DFT results

amorphous InGaZnO4, Ga atom (neighbours O at 1.79, 1.80 and 1.90 Å; H at 1.62 Å; nearest metal Zn at 3.00 Å; 1.62 Å from the defect) at an O vacancy holding two H (charge 0; as two H on metals; the missing O was bonded to 2 Ga and 1 Zn; nearest metals Ga at 1.7 Å, Ga at 1.9 Å, Zn at 2.0 Å, Zn at 3.8 Å and In at 3.9 Å)
functional: LAK on r2SCAN geometries
remark: such values missed their lab check; a learned potential made the glass; the sign means little, as η is near 1
C_Q (e²qQ/h) of ⁷¹Ga: 17.0 MHz
EFG tensor asymmetry: 0.98